Q: What does DFT-r2SCAN give for chlorine at an interstitial site in wurtzite aluminum nitride (space group P63mc, no. 186)?
A: The nearest-neighbour distance d_NN of Cl (neighbour: N), charge +1 is 1.71 angstrom and the nearest-neighbour distance d_NN of Cl (neighbour: Al), charge -1 is 2.06 angstrom.

Q: What does DD-RSH-CAM give for chlorine at an interstitial site in w-indium nitride?
A: The nearest-neighbour distance d_NN of Cl (neighbour: N), charge +1 is 1.74 angstrom.